First-principles data

formula  space group  system  method  volume [Å³ per atom]
tetragonal intermetallic V5W3  P4/mmm  -  SevenNet-l3i5 (machine-learned potential)  14.3
hexagonal potassium yttrium oxide (KYO2)  P63/mmc  at 10 GPa  PET-MAD-S 1.6 (machine-learned potential)  14.6